Computed values

crystal	symmetry	system	theory	remark	result
yttrium metaborate	#72	Be on the B site, site 4b at 0.5 0 0.25	r2SCAN with HSE06 band edges	further charges may be stable	E(-1/0) - E_VBM 1.47 eV; E_CBM - E(-1/0) 5.46 eV
Ge0.867Cr0.133Te	R3m	random alloy	r2SCAN+rVV10	-	V/N 26.2 Å3/atom
C1 Si1 Zr3(010) surface	#63	terminated by half a layer of Si over 2 Zr	r²SCAN	-	surface energy per unit area 1.97 J m-2
Co1 In2(010) surface	#2	terminated by In over Co	r²SCAN	-	WF 4.24 eV
titanium pyroarsenate	#15	H at an interstitial site, in the growth that favours it most	r2SCAN with HSE06 band edges	-	defect formation energy at mid-gap -0.24 eV
La1 Rh2 Si2(103) surface	#139	terminated by Rh over Si	r²SCAN	-	surface energy per unit area 1.39 J m-2
cubic tripotassium antimonide	-	Sn on the Sb site, in the growth that favours it most	r2SCAN+rVV10 with HSE06 band edges	-	defect formation energy of the +1 charge state for EF at the valence band edge -0.07 eV; defect formation energy of the 0 charge state for EF at the valence band edge 0.48 eV; defect formation energy of the -1 charge state for EF at the valence band edge 1.66 eV
Al45 V7(001) surface	#12	terminated by half a layer of Al over Al and Al	r²SCAN	-	isotropic surface stress f (tensile positive) 2.0 N/m
quartz (silicon(IV) oxide)	#154	Ga–Ga complex (Ga(Si)–Ga(Si))	r²SCAN	-	binding energy of the complex for (Ga(Si)-Ga(Si))^{0} from Ga(Si)^{0} + Ga(Si)^{0} (positive means attraction) 0.29 eV; binding energy of the complex for (Ga(Si)-Ga(Si))^{-1} from Ga(Si)^{-1} + Ga(Si)^{0} (positive means attraction) 0.52 eV; binding energy of the complex for (Ga(Si)-Ga(Si))^{-2} from Ga(Si)^{-1} + Ga(Si)^{-1} (positive means attraction) -1.18 eV
Ba9 Ge4 O1(100) surface	#87	terminated by Ge over Ba	r²SCAN	-	WF 2.55 eV
wurtzite-stannite Ag2HgSnSe4	-	Li on the Hg site, in the growth that favours it most	r2SCAN+rVV10 with HSE06 band edges	further charges may be stable	defect formation energy at mid-gap 0.30 eV
Ge1 Ni2 Sr1(10-11) surface	#194	terminated by Ni over Ni and Sr	r²SCAN	-	WF 3.48 eV
Ag1 Cd1 Cu1 Si1 Te4	#82	N on the Te site	r2SCAN+rVV10 with HSE06 band edges	-	E(-1/0) - E_VBM 0.04 eV; E_CBM - E(-1/0) 1.13 eV
4H-carborundum	-	Be on the C site, site 2a at 0 0 0.19	DD-RSH-CAM	further charges may be stable	E_ZPL (hole capture, initial charge -1) 1.87 eV; Franck-Condon shift dFC for capture of a hole by a center of charge -1 0.40 eV; average phonon energy for hole capture in charge state -1 83 meV; Huang–Rhys factor S (lower bound, hole capture, q = -1) 4.8; crossing-point barrier for nonradiative multiphonon hole capture by the center in charge state -1 1.36 eV; PL peak position for radiative hole capture by the -1 charge state 1.47 eV
As2 Ni2 Sr1	#139	neutral As monovacancy, As-rich	r²SCAN	-	energy of formation with atoms fixed at their unrelaxed positions 2.59 eV; change in net magnetic moment 0.0 μB
bixbyite diindium trioxide	-	Mg on the In site, site 24d at 0.28 0 0.25, in the growth that favours it most	r2SCAN with HSE06 band edges	-	defect formation energy at mid-gap 1.62 eV
C3H6MnN4O4(110) surface	#29	terminated by H over H3O, from the bulk band edges	r2SCAN+rVV10	-	ionization energy 5.42 eV
In2 O5 Ra2	#46	Ra monovacancy, in the growth that favours it most	r2SCAN with HSE06 band edges	-	defect formation energy at mid-gap 3.71 eV
HfTi2N	Cmmm	(110) surface, ending in half a plane of Hf over Ti	r²SCAN	-	WF 3.79 eV
Al2 Se2 Sr1 Te2(010) surface	#66	terminated by half a layer of Sr over Te, from the bulk band edges	r2SCAN+rVV10	-	ionization energy 4.45 eV
Bi3InTe6	R3m	-	r2SCAN+rVV10	-	energy above the ground-state hull 11 meV per atom; cohesive energy (E_coh) 2.83 eV/atom; calculated density 7.35 g/cm3; heat of formation with spin-orbit effects included -0.236 eV/atom
double perovskite Sr2MgUO6	-	electron trapped by its own lattice distortion	r²SCAN	-	energy gain of the trapped state over the delocalized state 0.83 eV; Ec − Et 1.65 eV; lattice distortion energy 0.82 eV; barrier height for site-to-site hopping 0.28 eV
Y1.5Sc4.5WO12	#148	substitutionally disordered alloy	r²SCAN	-	average Y–O bond length 2.26 Å; average Sc–O bond length 2.14 Å
Cu1 Sn2 Zr1(001) surface	#129	terminated by Zr over Sn	r²SCAN	-	WF 3.65 eV